Computed values

- bare Mo(110) versus α-cristobalite SiO2(101) with 4.9 single silanols per nm², initial uptake of Mo(CO)6 with no inhibitor, at 10 Pa precursor: transition-state theory on optB88-vdW//r2SCAN+rVV10 (no better than guessing on published processes) (remark: r2SCAN+rVV10 missed its lab check on sticking probabilities; first steps on ideal surfaces, not a film's selectivity; this approach missed its lab check on selectivity; uptake on Mo(110) may be too high) log10(r(Mo(110))/r(hydroxylated cristobalite)) at 150 °C 12.2, log10(r(Mo(110))/r(hydroxylated cristobalite)) at 250 °C 10.6, log10(r(Mo(110))/r(hydroxylated cristobalite)) at 350 °C 9.5